r2SCAN gives Li₃FrS₂ [P-3m1] a lowest ω_opt(Γ) (< 0 if imaginary) of -36.77 cm-1, a mean high-frequency relative permittivity of 2.776, a zero-frequency electronic refractive index (directional average) of 1.666 and a birefringence Δn (ne − no) of -0.047.

HSE06 predicts that GaOs [Pm-3m] (on the lattice of FeGa) has a computed energy band gap of 0.00 eV.

PBEsol+DMFT gives Nb₂TaSi₆ [C222] a computed energy band gap of 0.00 eV.

rMS-RPBEl predicts that Al₂NP [Pmn2₁] (+3% biaxial strain in the (001) plane) has a computed min. direct gap of 0.457 eV.

r2SCAN predicts that Yb6NbO12 [R-3] (on the lattice of Y6NbO12) (remark: doubtful: two programs disagree under PBEsol) has an electronic density of states near the Fermi level (within about 0.4 eV) of 2.500 states/eV per atom.

r2SCAN predicts that SnSc₄N₂S [P-6m2] has a bulk resistivity at room temperature of 24.5 μΩ cm.

N12 predicts that MoTaTi₆Ge₄ [C2/m] has a mean atomic volume of 15.3 Å3/atom.

PBEsol predicts that Cu₈RhNi [P2/m] has a polycrystalline longitudinal sound velocity of 5.349 km/s, a polycrystalline transverse sound velocity of 2.660 km/s and a ΘD (elastic) of 393.9 K.